Al(CH3)2ClI* → Al(CH3)ClI* + CH3* on the Al/Cu-terminated η2-CuAl(001) surface, indexed with b < c < a was studied in harmonic transition-state theory on r2SCAN+rVV10//rev-vdW-DF2 (remark: the same calculation in rev-vdW-DF2 missed its lab check on barriers), where its log10 of the forward rate constant in s⁻¹ (200 °C) equals 2.4, its log10 of the forward rate constant in s⁻¹ (300 °C) equals 4.1, its log10 of the forward rate constant in s⁻¹ (400 °C) equals 5.3 and its log10 of the backward rate constant in s⁻¹ (300 °C, per site at unit coverages) equals -1.0.

Within harmonic transition-state theory on RPBE//rev-vdW-DF2, dissociation of adsorbed SiH2Cl2 into SiH2Cl* and Cl* on the Ni/Si-terminated (111) surface of NiSi at a Cp precoverage of 1.9 nm⁻² (1.54 nm² surface supercell) (remark: an adsorbed state may be short-lived; getting through the layer probably has a higher barrier; only an estimate, as no saddle converged; the reactant is unbound in this method, so this means little) is found to have a log10 of the forward rate constant in s⁻¹ (200 °C) of 9.4, a log10 of the forward rate constant in s⁻¹ (300 °C) of 9.7 and a log10 of the forward rate constant in s⁻¹ (400 °C) of 9.9.

the elementary step Ta(CH3)3Cl2(ads) + H(ads) → Ta(CH3)2Cl2(ads) + CH4(ads) on Al-terminated Al3Ta(110) at a precoverage of 17.2 H nm⁻² (1.4 nm² surface supercell) was studied in harmonic transition-state theory on RPBE//rev-vdW-DF2 (remark: the surface itself rearranges; the layer rearranges into a higher form than its reference, and a lower one may exist; the barrier may be too high, as the path starts above the reactants' lowest state; the search may have missed a lower arrangement of the layer; may include a further rebuilding of the surface; may be too fast, as any rise to the separated fragments isn't counted), where its log10 of the forward rate constant in s⁻¹ (200 °C, per site at unit coverages) equals -10.3, its log10 of the forward rate constant in s⁻¹ (300 °C, per site at unit coverages) equals -6.2 and its log10 of the forward rate constant in s⁻¹ (400 °C, per site at unit coverages) equals -3.3.

the transfer of the cyclo[CCHCHCHCHCH] ligand from Ru(cyclo[CCHCHCHCHCH])(chd)* to the Ru(0001) surface, leaving Ru(chd)* (chd: 1,3-cyclohexadiene) was studied in harmonic transition-state theory on RPBE//rev-vdW-DF2 (remark: an adsorbate's ring lies on the surface, and has nearly left its metal), where its log10 of the forward rate constant in s⁻¹ (200 °C) equals 8.3, its log10 of the forward rate constant in s⁻¹ (300 °C) equals 9.2 and its log10 of the forward rate constant in s⁻¹ (400 °C) equals 9.8.

the reaction Hf(N(CH3)2)3(Cp)* + H* → Hf(N(CH3)2)3* + CpH* on Si-terminated HfSi(210) (axes b < c < a) was studied in harmonic transition-state theory on r2SCAN+rVV10//rev-vdW-DF2 (remark: the same calculation in rev-vdW-DF2 missed its lab check on barriers; the path may rise further; only an estimate, as no saddle converged), where its log10 of the forward rate constant in s⁻¹ (200 °C, per site at unit coverages) equals 6.2, its log10 of the forward rate constant in s⁻¹ (300 °C, per site at unit coverages) equals 7.3, its log10 of the forward rate constant in s⁻¹ (400 °C, per site at unit coverages) equals 8.0 and its log10 of the backward rate constant in s⁻¹ (300 °C, per site at unit coverages) equals 0.4.

Within harmonic transition-state theory on optB88-vdW//rev-vdW-DF2, the reaction Al(acac)I* → Al(acac)* + I* on Al-terminated Ni2Al3(10-11) (acac: acetylacetonate) (remark: the same calculation in rev-vdW-DF2 missed its lab check on barriers; the saddle is mainly another motion than the bond's breaking) is found to have a log10 of the forward rate constant in s⁻¹ (200 °C) of 6.6, a log10 of the forward rate constant in s⁻¹ (300 °C) of 7.7, a log10 of the forward rate constant in s⁻¹ (400 °C) of 8.5 and a log10 of the backward rate constant in s⁻¹ (300 °C, per site at unit coverages) of 7.7.

the reaction Sc(Me-amd)Cp2* → Sc(CH3NC(CH3)NCH2)Cp2* + H* on Al/Sc-terminated Al3Sc(111) precovered with 2.0 (Cp) per nm² (2.03 nm² cell, Me-amd: N,N'-dimethylacetamidinate) was studied in harmonic transition-state theory on rev-vdW-DF2 (remark: this method missed its lab check on clean surfaces' barriers; may be too fast, as any rise to the separated fragments isn't counted), where its log10 of the forward rate constant in s⁻¹ (200 °C) equals 1.3, its log10 of the forward rate constant in s⁻¹ (300 °C) equals 3.2 and its log10 of the forward rate constant in s⁻¹ (400 °C) equals 4.5.

the reaction HfHCp(NH)* → HfH(NH)* + (Cp)* on Hf/N-terminated HfN(100) was studied in harmonic transition-state theory on rev-vdW-DF2 (remark: this method missed its lab check on barriers; the saddle has no imaginary mode on a rigid slab; a much lower path may exist; DFT didn't follow the whole path), where its log10 of the forward rate constant in s⁻¹ (200 °C) equals -4.4, its log10 of the forward rate constant in s⁻¹ (300 °C) equals -1.4, its log10 of the forward rate constant in s⁻¹ (400 °C) equals 0.8 and its log10 of the backward rate constant in s⁻¹ (300 °C, per site at unit coverages) equals 6.3.

Within harmonic transition-state theory on r2SCAN+rVV10//rev-vdW-DF2, cyclo[CCH2CH2CCHCH2CHCH]* + O* → cyclo[CCCH2CH2CCHCH2CH]* + OH* on Ir(100) (remark: the same calculation in rev-vdW-DF2 missed its lab check on barriers) is found to have a log10 of the forward rate constant in s⁻¹ (200 °C, per site at unit coverages) of 2.6, a log10 of the forward rate constant in s⁻¹ (300 °C, per site at unit coverages) of 4.5, a log10 of the forward rate constant in s⁻¹ (400 °C, per site at unit coverages) of 5.8 and a log10 of the backward rate constant in s⁻¹ (300 °C, per site at unit coverages) of 0.8.

Within harmonic transition-state theory on r2SCAN+rVV10//rev-vdW-DF2, the reaction Cu(dmap)2* → Cu(CH3N(CH3)CH2CH(CH2)O)(dmap)* + H* on Al-terminated θ-CuAl2(001) precovered with 2.7 CH3CH(CH2)CH3 per nm² (1.83 nm² cell, dmap: 1-dimethylamino-2-propoxide) (remark: the same calculation in rev-vdW-DF2 missed its lab check on clean surfaces' barriers; the surface itself rearranges; the layer rearranges into a higher form than its reference, and a lower one may exist; the search may have missed a lower arrangement of the layer; may be too fast, as any rise to the separated fragments isn't counted) is found to have a log10 of the forward rate constant in s⁻¹ (200 °C) of -7.3, a log10 of the forward rate constant in s⁻¹ (300 °C) of -3.8 and a log10 of the forward rate constant in s⁻¹ (400 °C) of -1.3.

Within harmonic transition-state theory on RPBE//rev-vdW-DF2, the reaction Co(acac)2* → Co(acac)* + acac* on Co/Si-terminated CoSi(100) precovered with 14.1 Si per nm² (1.56 nm² cell, acac: acetylacetonate) (remark: the surface itself rearranges; an adsorbed state may be short-lived; DFT didn't follow the whole path; may be too fast, as any rise to the separated fragments isn't counted; the reactant is unbound in this method, so this means little) is found to have a log10 of the forward rate constant in s⁻¹ (200 °C) of 8.3, a log10 of the forward rate constant in s⁻¹ (300 °C) of 9.2 and a log10 of the forward rate constant in s⁻¹ (400 °C) of 9.8.

Within harmonic transition-state theory on RPBE//rev-vdW-DF2, the loss of one H atom from adsorbed CHC to the Al/Ru-terminated RuAl(110) surface, leaving C2* and H* is found to have a log10 of the forward rate constant in s⁻¹ (200 °C) of 2.0, a log10 of the forward rate constant in s⁻¹ (300 °C) of 4.0, a log10 of the forward rate constant in s⁻¹ (400 °C) of 5.5 and a log10 of the backward rate constant in s⁻¹ (300 °C, per site at unit coverages) of 6.4.

the elementary step SiHCl3(ads) → SiCl3(ads) + H(ads) on Ni-terminated δ-Ni2Si(100) (cell axes b < a < c) at Ni precoverage of 22.9 nm⁻² (1.05 nm² surface supercell) was studied in harmonic transition-state theory on r2SCAN+rVV10//rev-vdW-DF2 (remark: the same calculation in rev-vdW-DF2 missed its lab check on clean surfaces' barriers; may include the slab's own magnetism; an adsorbed state may be short-lived; it may split as it lands; the saddle is mainly another motion than the bond's breaking; may be too fast, as any rise to the separated fragments isn't counted), where its log10 of the forward rate constant in s⁻¹ (200 °C) equals 12.0, its log10 of the forward rate constant in s⁻¹ (300 °C) equals 12.1 and its log10 of the forward rate constant in s⁻¹ (400 °C) equals 12.1.

Within harmonic transition-state theory on RPBE//rev-vdW-DF2, the loss of one I atom from adsorbed BH2I to the Mo(111) surface, leaving BH2* and I* (remark: no saddle was found on the path) is found to have a log10 of the forward rate constant in s⁻¹ (200 °C) of 13.0, a log10 of the forward rate constant in s⁻¹ (300 °C) of 13.1, a log10 of the forward rate constant in s⁻¹ (400 °C) of 13.1 and a log10 of the reaction probability per collision from the gas (300 °C) of -1.5.

the reaction cyclo[CH(SiI)CHCHCHCH]* → cyclo[CH(Si)CHCHCHCH]* + I* on Co/Si-terminated CoSi2(110) was studied in harmonic transition-state theory on rev-vdW-DF2 (remark: this method missed its lab check on barriers), where its log10 of the forward rate constant in s⁻¹ (200 °C) equals 12.6, its log10 of the forward rate constant in s⁻¹ (300 °C) equals 12.9, its log10 of the forward rate constant in s⁻¹ (400 °C) equals 13.1 and its log10 of the backward rate constant in s⁻¹ (300 °C, per site at unit coverages) equals 8.5.

Within harmonic transition-state theory on rev-vdW-DF2, the reaction Ti(N(CH3)2)Cl2* → Ti(N(CH3)2)Cl* + Cl* on Si/Ti-terminated C54-TiSi2(131) (axes a < b < c) (remark: this method missed its lab check on barriers) is found to have a log10 of the forward rate constant in s⁻¹ (200 °C) of 3.8, a log10 of the forward rate constant in s⁻¹ (300 °C) of 5.5, a log10 of the forward rate constant in s⁻¹ (400 °C) of 6.6 and a log10 of the backward rate constant in s⁻¹ (300 °C, per site at unit coverages) of 5.0.

the surface step Zr(CH3)2* + H* → Zr(CH3)* + CH4* on ZrSi2(021) (Si termination, cell setting c < a < b) was studied in harmonic transition-state theory on RPBE//rev-vdW-DF2 (remark: the saddle is only one stage's, and another may be higher; DFT didn't follow the whole path), where its log10 of the forward rate constant in s⁻¹ (200 °C, per site at unit coverages) equals 3.2, its log10 of the forward rate constant in s⁻¹ (300 °C, per site at unit coverages) equals 5.0, its log10 of the forward rate constant in s⁻¹ (400 °C, per site at unit coverages) equals 6.3 and its log10 of the backward rate constant in s⁻¹ (300 °C, per site at unit coverages) equals -0.6.

Within harmonic transition-state theory on RPBE//rev-vdW-DF2, the reaction NH* → H* + N* on Al/Co-terminated CoAl(110) precovered with 14.3 Al per nm² (0.91 nm² surface supercell) is found to have a log10 of the forward rate constant in s⁻¹ (200 °C) of -3.3, a log10 of the forward rate constant in s⁻¹ (300 °C) of -0.4 and a log10 of the forward rate constant in s⁻¹ (400 °C) of 1.7.

the dissociation step *SiF(CH3)2 → *SiFCH3 + *CH3 on the (111) facet of Pt was studied in harmonic transition-state theory on RPBE//rev-vdW-DF2, where its log10 of the forward rate constant in s⁻¹ (200 °C) equals 5.9, its log10 of the forward rate constant in s⁻¹ (300 °C) equals 7.0, its log10 of the forward rate constant in s⁻¹ (400 °C) equals 7.8 and its log10 of the backward rate constant in s⁻¹ (300 °C, per site at unit coverages) equals 2.7.

Within harmonic transition-state theory on r2SCAN+rVV10//rev-vdW-DF2, the reaction SiH4* → SiH3* + H* on Si-terminated tetragonal MoSi2(112) precovered with 3.6 (Cp) per nm² (1.65 nm² surface supercell) (remark: the same calculation in rev-vdW-DF2 missed its lab check on clean surfaces' barriers; the barrier may be too high, as the path starts above the reactants' lowest state; the layer rearranges into a higher form than its reference, and a lower one may exist; the search may have missed a lower arrangement of the layer) is found to have a log10 of the forward rate constant in s⁻¹ (200 °C) of 0.4, a log10 of the forward rate constant in s⁻¹ (300 °C) of 2.2, a log10 of the forward rate constant in s⁻¹ (400 °C) of 3.5 and a log10 of the reaction probability per collision from the gas (300 °C, if the layer doesn't block it) of -10.1.

the surface reaction Al(CH3CH(CH2)CH3)2F(ads) → Al(CH3CH(CH2)CH3)2(ads) + F(ads) on NiAl(100) with Al termination was studied in harmonic transition-state theory on optB88-vdW//rev-vdW-DF2 (remark: the same calculation in rev-vdW-DF2 missed its lab check on barriers), where its log10 of the forward rate constant in s⁻¹ (200 °C) equals 7.7, its log10 of the forward rate constant in s⁻¹ (300 °C) equals 8.6, its log10 of the forward rate constant in s⁻¹ (400 °C) equals 9.3, its log10 of the backward rate constant in s⁻¹ (300 °C, per site at unit coverages) equals 9.1 and its log10 of the reaction probability per collision from the gas (300 °C) equals 0.0.

Rh(CH2CHCH2)3* + O* → Rh(CH2CHCH2)2* + CH2CH(CH2)O* on Rh(211) (7.9 O/nm² precoverage) (1.78 nm² surface supercell) was studied in harmonic transition-state theory on r2SCAN+rVV10//rev-vdW-DF2 (remark: the same calculation in rev-vdW-DF2 missed its lab check on clean surfaces' barriers; the layer rearranges into a higher form than its reference, and a lower one may exist; the barrier may be far too high, as the path may not begin at the reactant's lowest pose; the surface itself rearranges; only an estimate, as no saddle converged; the slab's lower magnetic state isn't used; may be too fast, as any rise to the separated fragments isn't counted), where its log10 of the forward rate constant in s⁻¹ (200 °C, per site at unit coverages) equals -11.7, its log10 of the forward rate constant in s⁻¹ (300 °C, per site at unit coverages) equals -7.2 and its log10 of the forward rate constant in s⁻¹ (400 °C, per site at unit coverages) equals -4.0.

Within harmonic transition-state theory on r2SCAN+rVV10//rev-vdW-DF2, the SiH3Cl* → SiH3* + Cl* step on Si-terminated Mo3Si(110) at a CO precoverage of 3.0 nm⁻² (1.35 nm² surface supercell) (remark: the same calculation in rev-vdW-DF2 missed its lab check on clean surfaces' barriers) is found to have a log10 of the forward rate constant in s⁻¹ (200 °C) of 10.1, a log10 of the forward rate constant in s⁻¹ (300 °C) of 10.6, a log10 of the forward rate constant in s⁻¹ (400 °C) of 10.9, a log10 of the backward rate constant in s⁻¹ (300 °C, per site at unit coverages) of 10.2 and a log10 of the reaction probability per collision from the gas (300 °C, if the layer doesn't block it) of 0.0.

Within harmonic transition-state theory on rev-vdW-DF2, the reaction SiH2Cl2* → SiH2Cl* + Cl* on Ru/Si-terminated CsCl-type RuSi(110) precovered with 16.5 Ru per nm² (0.97 nm² cell) (remark: this method missed its lab check on clean surfaces' barriers; the program warned about an electronic state; an adsorbed state may be short-lived; it may split as it lands; the surface itself rearranges; a lower path, on which other bonds change too, may exist; the path may rise further; only an estimate, as no saddle converged) is found to have a log10 of the forward rate constant in s⁻¹ (200 °C) of 7.4, a log10 of the forward rate constant in s⁻¹ (300 °C) of 8.4 and a log10 of the forward rate constant in s⁻¹ (400 °C) of 9.1.

Within harmonic transition-state theory on r2SCAN+rVV10//rev-vdW-DF2, the reaction Ti(CH3)Cl3* → TiCl3* + CH3* on Al-terminated γ-TiAl(110) precovered with 3.7 CH3CH(CH2)CH3 per nm² (1.37 nm² surface supercell) (remark: the same calculation in rev-vdW-DF2 missed its lab check on clean surfaces' barriers; the layer rearranges into a higher form than its reference, and a lower one may exist; the saddle has no imaginary mode on a rigid slab; may include a further rebuilding of the surface; the slab's lower magnetic state isn't used; may be too fast, as any rise to the separated fragments isn't counted) is found to have a log10 of the forward rate constant in s⁻¹ (200 °C) of 5.6, a log10 of the forward rate constant in s⁻¹ (300 °C) of 7.0 and a log10 of the forward rate constant in s⁻¹ (400 °C) of 8.0.

the reaction C6H6* → cyclo[CCHCHCHCHCH]* + H* on Si/Ti-terminated Ti5Si3(0001) was studied in harmonic transition-state theory on RPBE//rev-vdW-DF2 (remark: the program warned about an electronic state), where its log10 of the forward rate constant in s⁻¹ (200 °C) equals 2.6, its log10 of the forward rate constant in s⁻¹ (300 °C) equals 4.4, its log10 of the forward rate constant in s⁻¹ (400 °C) equals 5.7, its log10 of the backward rate constant in s⁻¹ (300 °C, per site at unit coverages) equals -1.5 and its log10 of the reaction probability per collision from the gas (300 °C) equals -9.1.

the step Mo((CH3)3CN)2(NH3)* -> Mo((CH3)3CN)2(NH2)* + H* on the Mo/N-terminated β-Mo2N(001) slab was studied in harmonic transition-state theory on RPBE//rev-vdW-DF2 (remark: the program warned about an electronic state), where its log10 of the forward rate constant in s⁻¹ (200 °C) equals 0.0, its log10 of the forward rate constant in s⁻¹ (300 °C) equals 2.1, its log10 of the forward rate constant in s⁻¹ (400 °C) equals 3.5 and its log10 of the backward rate constant in s⁻¹ (300 °C, per site at unit coverages) equals -1.8.

Within harmonic transition-state theory on RPBE//rev-vdW-DF2, the reaction Al(CH3O)I2* → AlI2* + CH3O* on Al-terminated D023-ZrAl3(110) is found to have a log10 of the forward rate constant in s⁻¹ (200 °C) of 6.0, a log10 of the forward rate constant in s⁻¹ (300 °C) of 7.2, a log10 of the forward rate constant in s⁻¹ (400 °C) of 8.1, a log10 of the backward rate constant in s⁻¹ (300 °C, per site at unit coverages) of 8.3 and a log10 of the reaction probability per collision from the gas (300 °C) of 0.0.

AlI* dissociation to Al* + I* on O-precovered (8.9 nm⁻²) Al/Rh-terminated RhAl(110) (1.01 nm² surface supercell) was studied in harmonic transition-state theory on rev-vdW-DF2 (remark: this method missed its lab check on clean surfaces' barriers; the surface itself rearranges; may include a further rebuilding of the surface), where its log10 of the forward rate constant in s⁻¹ (200 °C) equals 3.5, its log10 of the forward rate constant in s⁻¹ (300 °C) equals 5.0, its log10 of the forward rate constant in s⁻¹ (400 °C) equals 6.1 and its log10 of the backward rate constant in s⁻¹ (300 °C, per site at unit coverages) equals 5.0.

Within harmonic transition-state theory on r2SCAN+rVV10//rev-vdW-DF2, SiI2* → SiI* + I* on Si-terminated NbSi2(10-12) with 15.6 Si/nm² preadsorbed (1.53 nm² surface supercell) (remark: the same calculation in rev-vdW-DF2 missed its lab check on clean surfaces' barriers; the surface itself rearranges; the layer rearranges into a lower form than its reference; an adsorbed state may be short-lived; the layer has a lower arrangement that the search missed; the layer is metastable) is found to have a log10 of the forward rate constant in s⁻¹ (200 °C) of 11.6, a log10 of the forward rate constant in s⁻¹ (300 °C) of 11.8, a log10 of the forward rate constant in s⁻¹ (400 °C) of 12.0 and a log10 of the backward rate constant in s⁻¹ (300 °C, per site at unit coverages) of 6.6.